Calculated properties

At the transition-state theory on r²SCAN+rVV10 level, the reaction HfCl4 → HfCl4* (between the inhibitors) at a full inhibitor layer of aniline (bound by aniline → aniline*; 3.3 per nm²), less one molecule per cell, on a-HfO2 (F coverage: 6.7 nm⁻²) (surface cell area 1.19 nm², p = 10 Pa) (remark: not checked against measurements; a lower path may exist; from a constrained structure, not a true saddle; one patch of a glass that a learned potential made; the product can fall back, so it assumes a further step that takes 1 s; the slab has a lower form; the top may be a constrained point on the way into the layer; with estimated vibrations) shows a lg(r_net / s⁻¹) per site, competing pathways excluded, T = 150 °C of 4.0, a lg(r_net / s⁻¹) per site, competing pathways excluded, T = 250 °C of 3.7 and a lg(r_net / s⁻¹) per site, competing pathways excluded, T = 350 °C of 1.2.